Calculations on Bi2Ni2ScY in Pm with r²SCAN yield an atomic volume of 21.2 A^3/atom. Calculations on V4Mo3Sn in P4/mmm with r²SCAN yield an atomic volume of 15.0 A^3/atom. Calculations on ordered Rb0.5Li0.5Te0.5S1.5 in Cmcm with r2SCAN+rVV10 yield an atomic volume of 24.1 A^3/atom. Calculations on AlTa6Ge in Pm-3 with r²SCAN yield an atomic volume of 17.2 A^3/atom.